DFT results

Compound & Case & Functional & Remark & Distance between the film's outermost cation plane and the first electrode plane [Å] & First-layer buckling of the electrode [Å] & net Bader charge on the half of the electrode adjacent to the interface [e/nm²] & Average Bader charge per O atom in the film's outermost O layer [e] & max. height of film O above the film's terminating cation layer [Å] \\
\hline
a shorted capacitor of polar (Pca21) Hf0.5Zr0.5O2 (001) on Ti-ended TiN(111) and under Ir(111) & 8 cation planes thick, ordered alloy, rock-salt TiN and fcc Ir strained to fit the film, abrupt single-domain model, polarization counted from cubic fluorite, polarized toward the top interface, at the interface that the polarization points away from & r²SCAN+rVV10 & not checked against measurements; the top electrode is strained by up to 6.9% & 2.82 & 0.13 & 6.23 & -1.40 & 1.72 \\